According to HSE06, complex of a three-coordinate vacancy and two tin impurities in polar-phase HfO2 for Δμ(O) = −2 eV has a trap depth of the first electron of 3.24 eV, an E_opt of the first trapped electron of 4.75 eV and a binding energy of 0.471 eV.